Q: What does r2SCAN give for Fe3Ir8 in C2/m?
A: The electronic density of states N(EF) with SO coupling is 0.70 per eV per atom and the cohesion energy calculated with SO coupling is 6.00 eV per atom.

Q: What does r2SCAN+rVV10 give for monoclinic Cr2KTe4 in P2/m?
A: The electronic density of states N(EF) with SO coupling is 0.24 per eV per atom.

Task: estimate the r2SCAN result for monoclinic Fe2OPt in C2.
Answer: electronic density of states N(EF) with SO coupling 0.31 per eV per atom and cohesion energy calculated with SO coupling 4.80 eV per atom

Q: What does r2SCAN give for tetragonal Au6MgPt in I4/mmm?
A: The electronic density of states N(EF) with SO coupling is 0.31 per eV per atom.

Q: What does r2SCAN give for FePd3Sb8 in R-3?
A: The electronic density of states N(EF) with SO coupling is 0.28 per eV per atom.

Q: What does r2SCAN+rVV10 give for La3Bi2Se in P-3m1?
A: The electronic density of states N(EF) with SO coupling is 0.37 per eV per atom.

Task: estimate the r2SCAN result for Zr4InC2Bi in P-6m2.
Answer: electronic density of states N(EF) with SO coupling 0.28 per eV per atom

Task: estimate the r2SCAN result for Au2AgIn in I4/mmm.
Answer: electronic density of states N(EF) with SO coupling 0.27 per eV per atom